Calculated properties

vacant Si site with added H near the interface between amorphous SiO2 and the amorphous InGaZnO4 beneath it, in the amorphous SiO2, 1.8 Å away from interface 1 | HSE06 (remark: one site in one model; includes a wider rearrangement of the stack; the passivant doesn't stay bonded at the defect; its depth differs with its charge; not checked against measurements) | binding energy of H relative to interstitial H at 4.1 Å into the amorphous SiO2, positive for bound, E_F at the a-InGaZnO4 VBM 0.26 eV